DFT results

* Fr2BeSe2 (space group Ibam), Cu substituting for Be, 1 in 6: Hartree-Fock net spin moment of the cell 1 μB, largest spin moment on one atom 0.959 μB
* SnRb2Te5 (space group Fmmm), Sb substitutional on Te (6-fold site), on 1 of 20 sublattice sites: r2SCAN+D3(BJ)-ATM net spin moment of the cell 1 μB, largest spin moment on one atom 0.326 μB
* Mg2CuGaS4 (space group I-42m), Pt substituting for Cu, 1 in 5: WC net spin moment of the cell 1 μB, largest spin moment on one atom 0.465 μB
* orthorhombic calcium titanium oxide (space group Pnma), Bi substitutional on Ca, doped with 12.5% bismuth: PBEsol (remark: doubtful) net spin moment of the cell 0.158 μB, largest spin moment on one atom 0.018 μB
* Ba2OsH6 (space group Fm-3m), neutral Os vacancy, 36-atom cell: LDA net spin moment of the cell 2 μB, largest spin moment on one atom 0.457 μB
* orpiment (diarsenic trisulfide), Sb substitutional on S (site 1 of 3), on 1 of 24 sublattice sites: optB86b-vdW net spin moment of the cell 1 μB, largest spin moment on one atom 0.271 μB
* Mo2TlO2Cl7 (space group P-1), neutral Tl-on-Mo antisite (5-fold site), cell size N_atoms = 24: TM net spin moment of the cell 1 μB, largest spin moment on one atom 0.628 μB
* Bi2Sb2S3Te3, neutral Bi-on-Te antisite (next to 2 Bi and 1 Sb) in a sheet, cell size N_atoms = 20: PBEsol (remark: doubtful: the moment doesn't fit the electron count, so bands are partly filled on this k-mesh) net spin moment of the cell 0.603 μB, largest spin moment on one atom 0.058 μB
* HgAg2GeS2Se2 (space group C2), Ga substitutional on Hg, on 1 of 4 sublattice sites: HISS (remark: doubtful) net spin moment of the cell 0.500 μB, largest spin moment on one atom 0.062 μB
* Zn5CdMg2O8 (space group P3m1), neutral Zn vacancy defect (site 1 of 5), cell size N_atoms = 64: r2SCAN net spin moment of the cell 2 μB, largest spin moment on one atom 0.492 μB
* L12 Pt3Cr (space group Pm-3m), Sn substitutional on Cr, on 1 of 8 sublattice sites: HSE06 (remark: doubtful) net spin moment of the cell 23.04 μB
* TaWMo3N5 (space group P3m1), Mn substituting for W, 1 in 4: SCAN+rVV10 (remark: doubtful) net spin moment of the cell 3.615 μB